We ran GFN1-xTB (tight binding) on W2SSe3 [P-3m1] and found that its elastic constant C33 is 81.48 GPa, its elastic constant C44 is 15.78 GPa and its Poisson's ratio (Hill average) is 0.219.
We ran HSE06@PBE on GeSi7C8 [P3m1] (-0.75% uniaxial strain along [0001]) and found that its computed band gap is 2.84 eV.
When IrCoCu2Al4 [Cmm2] is calculated with DFT-PBE, the volume is 13.1 Å³ per atom.
When Cd3HgZn2S6 [Cm] (uniaxially strained by +2.4% along [100]) is calculated with DFT-PBE, the computed band gap is 0.82 eV.
When Mg2Zn2Se3Te [P3m1] (on the lattice of Mg2Cd2Se3Te) is calculated with DFT-PBE, the hole mass (harmonic mean over directions) is 0.423 m_e.
We ran DFT-PBEsol on TaNbAsP [Imm2] (+3% (010) biaxial strain, out-of-plane dimension fixed) and found that its computed band gap is 0.00 eV.
When Ba2SrSn3O9 [P-3m1] is calculated with rigid-ion Morse (force field), the shear modulus (Hill average) is 91.87 GPa, the Young's modulus (Hill average) is 229.9 GPa, the elastic constant C11 is 278.8 GPa, the elastic constant C12 is 93.20 GPa, the elastic constant C13 is 91.13 GPa and the elastic constant C33 is 279.2 GPa.
We ran PET-OMat-S (machine-learned potential) on TiW4 [C2/m] and found that its lowest optical phonon at the zone centre (negative if imaginary) is 122.8 cm⁻¹.
We ran HSE06@PBE on aluminum niobate [P-4m2] and found that its computed smallest direct gap is 4.322 eV.
We ran DFT (LDA) on InGaSbAs [Cm] and found that its density of states within about 0.4 eV of the Fermi level is 0.079 states/eV per atom.
We ran DFT-PBEsol on Cs3ZnCl5 [I4/mcm] (uniaxially strained by +3% along [110]) and found that its energy relative to the unstrained cell is 1.318 meV/atom and its uniaxial stress, positive in tension is 0.481 GPa.
We ran PET-OMat-S (machine-learned potential) on ScAgSn2O6 [I-42m] and found that its volume is 12.5 Å³ per atom.
We ran MACE-MPA-0 (machine-learned potential) on HfNiGe [P4/nmm] and found that its shear modulus (Hill average) is 68.80 GPa, its Young's modulus (Hill average) is 178.8 GPa, its elastic constant C11 is 220.5 GPa, its elastic constant C12 is 88.54 GPa, its elastic constant C13 is 125.2 GPa and its elastic constant C33 is 223.8 GPa.
We ran HSE06@PBE on Al8P7As [Cm] (+2% (010) biaxial strain, out-of-plane dimension fixed) and found that its computed smallest direct gap is 1.197 eV.
When AlB3N3P [P3m1] (at 0.5 GPa) is calculated with DFT-PBE, the density of states within about 0.2 eV of the Fermi level is 0.092 states/eV per atom.
We ran DFT-PBEsol on Ga3AlN4 [Pm] (biaxial ε_∥ = -1%, (001) plane) and found that its longest distance from Ga to its first shell of neighbours is 1.953 Å and its strain normal to the (001) plane is 0.641 %.
When Si3GeP4SeO [P1] is calculated with MACE-MPA-0 (machine-learned potential) (remark: without LO-TO splitting), the highest zone-center phonon is 807 cm⁻¹.
When Li2NiZrO4 [C2/m] (uniaxially strained by -0.8% along [010]) is calculated with PW91, the hole mass (harmonic mean over directions) is 1.413 m_e, the largest spin moment on one atom is 1.527 μB, the energy relative to the unstrained cell is 0.532 meV/atom and the uniaxial stress, positive in tension is -2.105 GPa.
We ran PET-OMAD-S (machine-learned potential) on Mg2SSe [Pmn2_1] and found that its volume is 24.3 Å³ per atom.
We ran DFT-PBEsol on AgO2 [Fd-3m] (remark: doubtful) and found that its density of states within about 0.4 eV of the Fermi level is 1.070 states/eV per atom.
When VReSe4 [P-6m2] (at 3 GPa) is calculated with rev-vdW-DF2, the volume is 18.5 Å³ per atom.
When Al3FeCo2Ni2 [I4mm] is calculated with MACE-MPA-0 (machine-learned potential), the volume is 11.9 Å³ per atom.
We ran PBEsol+D3 on KLaSn2O6 [Fm-3m] and found that its formation energy is -2.23 eV per atom.
We ran DFT-PBEsol on HfMoO5 [Pmn2_1] (at 4 GPa) and found that its volume is 13.7 Å³ per atom.
We ran EAM (force field) on FeCo3PdNi3 [P-4m2] (+1.2% uniaxial strain along [001]) and found that its volume is 11.7 Å³ per atom.
We ran DFT-PBEsol on Ge3Si5 [Pm] and found that its volume is 21.1 Å³ per atom.
When YAl4N5 [I4/m] is calculated with PET-OMAD-S (machine-learned potential), the bulk modulus is 235 GPa.
We ran DFT-PBE on YIn2Ga9N12 [P1] (biaxial ε_∥ = +3%, (010) plane) and found that its volume is 13.4 Å³ per atom.
When palladium silicide [P-62m] is calculated with DFT (r2SCAN), the density of states within about 0.2 eV of the Fermi level is 0.199 states/eV per atom.
We ran DFT-PBEsol on an isolated sheet of In5GaS6 (lattice parameters set to In5GaSe6 values) and found that its computed smallest direct gap is 1.316 eV.
We ran revTPSS on SrCaZr2O6 [P4/mmm] (remark: doubtful: it includes the strain energy of another functional's geometry) and found that its formation energy is -3.23 eV per atom.
We ran rev-vdW-DF2 on tungsten carbide [P6_3mc] and found that its elastic Debye temperature is 323.9 K. When WC (P-6m2) is measured, the Debye temperature is 621 K (calorimetric, per gram-atom basis, average or preferred value, low-temperature heat capacity).